bare Cu(111), reaction [C4H9S]* + AlH3(NMe3) → H* + [C4H9S]AlH2(NMe3) (AlH3(NMe3) = trihydrido(trimethylamine)aluminium) at a full inhibitor layer of butanethiol (bound by BuSH → C4H9S* + ½ H2; 6.1 per nm²), less one molecule per cell,, 1.48 nm² cell by rev-vdW-DF2//r²SCAN+rVV10 (remark: not checked against measurements) → adsorbed-product state energy with respect to the isolated reactants -0.84 eV, reaction energy from the separated reactants to the separated products 0.49 eV
bare TiN(100) slab, MoO2Cl2 adsorbed on a full inhibitor layer of octylphosphonic acid (bound by OctPO3H2 → PC8H18O3* + ½ H2; 5.0 per nm²), less one molecule per cell,, 10 Pa gas pressure, 1.78 nm² cell by transition-state theory on r²SCAN+rVV10 (remark: not checked against measurements; its electronic state is in doubt; with estimated vibrations) → log10(equilibrium coverage) of the molecularly adsorbed species at 400 °C, as a fraction of sites and with reactions neglected -7.1
amorphous HfO2 with 6.7 OH per nm², reaction O-H* + HfCl4 → O-HfCl3* + HCl at a full inhibitor layer of 1-hexyne (bound by BuCCH + OH* → C6H9* + H2O; 5.0 per nm²), less one molecule per cell,, 1.19 nm² cell by ωB97M-V//r²SCAN+rVV10 (remark: not checked against measurements; from a constrained structure, not a true saddle; one patch of a glass that a learned potential made; the true top may be higher) → apparent activation energy relative to the separated reactants -0.53 eV, activation barrier from the adsorbed state 0.16 eV, change in transition-state energy due to the inhibitor (inhibited − uninhibited, most favorable site on each) 1.07 eV
pristine W(110), reaction MoCl5 → MoCl4* + Cl* at a full inhibitor layer of phenylphosphonic acid (bound by PhPO3H2 → PC6H6O3* + ½ H2; 2.0 per nm²), less one molecule per cell,, 10 Pa gas pressure, 1.48 nm² cell by transition-state theory on rev-vdW-DF2//r²SCAN+rVV10 (remark: not checked against measurements; from a constrained structure, not a true saddle; other bonds change too; the product can fall back, so it assumes a further step that takes 1 s; with estimated vibrations) → log₁₀ of the net reaction rate per surface site (s⁻¹) at 250 °C, side reactions ignored 3.6, log₁₀ of the net reaction rate per surface site (s⁻¹) at 400 °C, side reactions ignored 3.1, log₁₀ of the net reaction rate per surface site (s⁻¹) at 550 °C, side reactions ignored 2.7
amorphous SiO2 with 4.1 OH per nm², carrying the product of O-H* + MoCp2H2 → O-MoH(C5H5)2* + H2, reaction MoH(C5H5)2* + H2 → MoH2(C5H5)2* + H* (with that H on an atom that held the fragment, and then MoC10H12 leaves to the gas), 1.45 nm² cell, gas at 10 Pa by transition-state theory on optB88-vdW//r²SCAN+rVV10 (remark: not checked against measurements; an approximate top, which may be no true saddle; one patch of a glass that a learned potential made; the precursor's own reaction is doubtful; the slab has a lower form) → Arrhenius activation energy referenced to the adsorbed state at 250 °C 1.22 eV, log10 of the first-order rate constant for reaction of the adsorbed species, in s⁻¹, at 250 °C -0.1, decadic logarithm of the reverse reaction rate constant, k in s⁻¹, at 250 °C 3.0, log10 of the reaction probability per impingement at T = 250 °C -12.6
pristine Ru(0001), reaction CH3O3S* + H2O → MeSO3H + OH* at a full inhibitor layer of methanesulfonic acid (bound by MeSO3H → CH3SO3* + ½ H2; 5.7 per nm²), in-plane cell area 1.57 nm² by rev-vdW-DF2//r²SCAN+rVV10 (remark: r2SCAN+rVV10 missed its lab check on layers' densities and losses; the reference surface relaxed to a lower form) → adsorbed-product state energy with respect to the isolated reactants 0.26 eV, reaction energy from the separated reactants to the separated products 1.32 eV, E_des of the gaseous product 1.05 eV